First-principles data

Task: estimate the rev-vdW-DF2 result for Cu4HfZrSe6 (Pm) (+1.6% [010] uniaxial strain, lateral dimensions fixed).
Answer: energy difference ΔE with respect to the unstrained lattice 1.864 meV per atom and uniaxial stress (+ tensile, − compressive) 1.811 GPa